the Tm2O3(110)/trigonal La2O3(0001) interface was studied in r²SCAN+rVV10, where its work of separation per unit area equals 1.37 J/m^2, its closest atomic contact across the interface equals 2.12 angstrom and its interface dipole barrier equals -0.529 eV. Within r²SCAN, Nb2PS in #25 is found to have a first-stage gravimetric Al uptake capacity of 2.2 %.